1. Li2MgGeTe4 in I-4: PET-OMat-S (machine-learned potential) Hill shear modulus 10.91 GPa, Young's modulus (Voigt–Reuss–Hill average) 28.48 GPa, c11 33.36 GPa, c12 18.31 GPa, c13 20.38 GPa, c33 34.50 GPa
2. tetragonal HfTiTl₄Al₆ in I4̄2m: PET-MAD-S 1.6 (machine-learned potential) Hill shear modulus 37.23 GPa, Young's modulus (Voigt–Reuss–Hill average) 94.41 GPa, c11 117.7 GPa, c12 28.01 GPa, c13 45.80 GPa, c33 142.7 GPa
3. tetragonal CaPbSeS in P4mm: SevenNet-0 (machine-learned potential) Hill shear modulus 24.24 GPa, Young's modulus (Voigt–Reuss–Hill average) 62.51 GPa, c11 80.32 GPa, c12 46.44 GPa, c13 21.77 GPa, c33 104.8 GPa
4. cubic SrPbGe₂O₆ in Fm3̄m: WC Hill shear modulus 122.5 GPa, Young's modulus (Voigt–Reuss–Hill average) 301.0 GPa, c11 313.2 GPa, c12 120.3 GPa, c44 143.8 GPa, Voigt-Reuss-Hill Poisson ratio ν_VRH 0.228
5. rhombohedral MgSn₃S₂Se₂ in R3̄m: SevenNet-l3i5 (machine-learned potential) Hill shear modulus 21.22 GPa, Young's modulus (Voigt–Reuss–Hill average) 56.11 GPa, c11 73.14 GPa, c12 39.66 GPa, c13 42.21 GPa, c33 78.88 GPa
6. tetragonal MnPt₃Ni₄ in P4/mmm: DFT (r2SCAN) (remark: not the ground state; doubtful) Hill shear modulus 87.20 GPa, Young's modulus (Voigt–Reuss–Hill average) 229.6 GPa, c11 355.9 GPa, c12 110.3 GPa, c13 180.9 GPa, c33 234.4 GPa
7. rhombohedral YAgO₂ in R3̄m: DFT-PBEsol Hill shear modulus 30.92 GPa, Young's modulus (Voigt–Reuss–Hill average) 85.26 GPa, c11 177.7 GPa, c12 63.28 GPa, c13 83.12 GPa
8. RhAl3 in P63/mmc: PET-MAD-S 1.6 (machine-learned potential) Hill shear modulus 56.61 GPa, Young's modulus (Voigt–Reuss–Hill average) 148.4 GPa, c11 221.1 GPa, c12 128.8 GPa, c13 51.97 GPa, c33 270.5 GPa
9. MgAg2Sn in P4/mmm: PET-OMAD-S (machine-learned potential) Hill shear modulus 23.15 GPa, Young's modulus (Voigt–Reuss–Hill average) 62.67 GPa, c11 108.2 GPa, c12 45.68 GPa, c13 57.30 GPa, c33 106.7 GPa
10. tetragonal Sc₃Cu₂Li in P4/mmm: PET-OMAD-S (machine-learned potential) Hill shear modulus 29.17 GPa, Young's modulus (Voigt–Reuss–Hill average) 74.18 GPa, c11 95.28 GPa, c12 51.56 GPa, c13 40.58 GPa, c33 56.39 GPa
11. trigonal In₂CF₂ in P3̄m1: DFT-PBEsol Hill shear modulus 45.68 GPa, Young's modulus (Voigt–Reuss–Hill average) 120.8 GPa, c11 206.4 GPa, c12 75.12 GPa, c13 98.54 GPa, c33 109.7 GPa
12. hexagonal TaSn₂ in P6₄22: PET-OMAD-S (machine-learned potential) Hill shear modulus 71.23 GPa, Young's modulus (Voigt–Reuss–Hill average) 180.3 GPa, relative total energy (Fddd phase taken as zero) 106.5 meV atom⁻¹, Voigt-Reuss-Hill Poisson ratio ν_VRH 0.266, longitudinal acoustic velocity (polycrystalline average) 4.405 km/s, transverse elastic wave velocity in the polycrystal 2.488 km/s
13. tetragonal LaMnSiN in P4/nmm: DFT (r2SCAN) (remark: doubtful) Hill shear modulus 65.62 GPa, Young's modulus (Voigt–Reuss–Hill average) 164.9 GPa, c11 157.8 GPa, c12 82.05 GPa, c13 75.98 GPa, c33 248.8 GPa
14. tetragonal EuMgBi₂ in I4/mmm: SevenNet-0 (machine-learned potential) Hill shear modulus 10.66 GPa, Young's modulus (Voigt–Reuss–Hill average) 27.91 GPa, c11 52.17 GPa, c12 29.51 GPa, c13 15.13 GPa, c33 23.20 GPa
15. rhombohedral Mg₂ScSbO₆ in R3: SevenNet-0 (machine-learned potential) Hill shear modulus 78.42 GPa, Young's modulus (Voigt–Reuss–Hill average) 201.3 GPa, c11 267.3 GPa, c12 113.6 GPa, c13 99.07 GPa, c33 239.0 GPa
16. orthorhombic SrBa₄Se₄S in Immm: PET-OMat-S (machine-learned potential) Hill shear modulus 22.39 GPa, Young's modulus (Voigt–Reuss–Hill average) 56.01 GPa, Voigt-Reuss-Hill Poisson ratio ν_VRH 0.251, longitudinal acoustic velocity (polycrystalline average) 3.822 km/s, transverse elastic wave velocity in the polycrystal 2.204 km/s, Debye temperature derived from elastic moduli 221.7 K
17. tetragonal MnCoP in P4/nmm: MACE-MPA-0 (machine-learned potential) Hill shear modulus 82.16 GPa, Young's modulus (Voigt–Reuss–Hill average) 205.7 GPa, c11 213.1 GPa, c12 69.15 GPa, c13 104.6 GPa, c33 286.7 GPa
18. cubic Ir₇Sn in Fm3̄m: PET-OMat-S (machine-learned potential) Hill shear modulus 162.6 GPa, Young's modulus (Voigt–Reuss–Hill average) 413.5 GPa, c11 461.2 GPa, c12 221.6 GPa, c44 199.5 GPa, Voigt-Reuss-Hill Poisson ratio ν_VRH 0.271
19. rhombohedral HfAlS₂ in R3̄m, constrained to the HfInS₂ lattice: DFT-PBEsol (remark: doubtful: a control may not isolate what it is meant to, or may not be quite as described) Hill shear modulus 20.43 GPa, Young's modulus (Voigt–Reuss–Hill average) 43.83 GPa, c44 9.92 GPa
20. tetragonal AlMnPd₆ in P4/mmm: MACE-MPA-0 (machine-learned potential) Hill shear modulus 48.79 GPa, Young's modulus (Voigt–Reuss–Hill average) 131.5 GPa, c11 241.3 GPa, c12 67.77 GPa, c13 123.3 GPa, c33 182.3 GPa
21. cubic HfRuFeGe in F4̄3m: MACE-MPA-0 (machine-learned potential) Hill shear modulus 93.70 GPa, Young's modulus (Voigt–Reuss–Hill average) 245.7 GPa, c11 337.8 GPa, c12 156.5 GPa, c44 95.78 GPa, Voigt-Reuss-Hill Poisson ratio ν_VRH 0.311
22. rhombohedral Lu₂GeSe in R3̄m: PET-OMat-S (machine-learned potential) Hill shear modulus 42.66 GPa, Young's modulus (Voigt–Reuss–Hill average) 105.6 GPa, c11 113.7 GPa, c12 38.52 GPa, c13 44.31 GPa, c33 123.0 GPa
23. monoclinic WMoP₂As₂ in Cm: PET-OMat-S (machine-learned potential) Hill shear modulus 101.0 GPa, Young's modulus (Voigt–Reuss–Hill average) 249.2 GPa, Voigt-Reuss-Hill Poisson ratio ν_VRH 0.234, longitudinal acoustic velocity (polycrystalline average) 5.844 km/s, transverse elastic wave velocity in the polycrystal 3.443 km/s, Debye temperature derived from elastic moduli 451.1 K
24. trigonal Cd₆Hg₂Se₅Te₃ in P3m1: Stillinger-Weber (force field) Hill shear modulus 22.94 GPa, Young's modulus (Voigt–Reuss–Hill average) 59.37 GPa, c11 79.01 GPa, c12 33.09 GPa, c13 30.57 GPa, c33 85.68 GPa
25. tetragonal Fe₇Co₃PdNi₃ in P4mm: PET-OMat-S (machine-learned potential) Hill shear modulus 62.07 GPa, Young's modulus (Voigt–Reuss–Hill average) 165.7 GPa, c11 231.2 GPa, c12 99.30 GPa, c13 159.9 GPa, c33 218.8 GPa
26. hexagonal KVSe₂ in P6₃/mmc: DFT-PBEsol Hill shear modulus 40.62 GPa, Young's modulus (Voigt–Reuss–Hill average) 99.85 GPa, c11 112.4 GPa, c12 38.79 GPa, c13 27.91 GPa
27. rhombohedral Ti₂Ni₃Cu₃ in R32: MACE-MPA-0 (machine-learned potential) Hill shear modulus 45.78 GPa, Young's modulus (Voigt–Reuss–Hill average) 125.4 GPa, c11 205.2 GPa, c12 119.0 GPa, c13 140.4 GPa, c33 244.0 GPa
28. orthorhombic Ta₂NbB₄ in Immm: PET-OMat-S (machine-learned potential) Hill shear modulus 209.9 GPa, Young's modulus (Voigt–Reuss–Hill average) 503.9 GPa, Voigt-Reuss-Hill Poisson ratio ν_VRH 0.200, longitudinal acoustic velocity (polycrystalline average) 7.050 km/s, transverse elastic wave velocity in the polycrystal 4.316 km/s, Debye temperature derived from elastic moduli 648.2 K
29. tetragonal Hf₂IrGe₂ in P4/mbm: MACE-MPA-0 (machine-learned potential) Hill shear modulus 77.73 GPa, Young's modulus (Voigt–Reuss–Hill average) 202.0 GPa, c11 256.1 GPa, c12 136.2 GPa, c13 131.2 GPa, c33 211.1 GPa
30. hexagonal Au₆InSn in P6̄m2: PET-OMAD-S (machine-learned potential) Hill shear modulus 11.84 GPa, Young's modulus (Voigt–Reuss–Hill average) 34.39 GPa, c11 128.4 GPa, c12 105.7 GPa, c13 119.3 GPa, c33 138.0 GPa
31. monoclinic Pt₂Pd₂Ni₅ in C2/m: EAM (force field) Hill shear modulus 53.52 GPa, Young's modulus (Voigt–Reuss–Hill average) 146.8 GPa, Voigt-Reuss-Hill Poisson ratio ν_VRH 0.372, longitudinal acoustic velocity (polycrystalline average) 4.454 km/s, transverse elastic wave velocity in the polycrystal 2.013 km/s, Debye temperature derived from elastic moduli 291.0 K
32. hexagonal Y₃Co₂In₃ in P6̄2m: SevenNet-l3i5 (machine-learned potential) Hill shear modulus 20.34 GPa, Young's modulus (Voigt–Reuss–Hill average) 55.59 GPa, c11 103.0 GPa, c12 63.64 GPa, c13 58.85 GPa, c33 72.50 GPa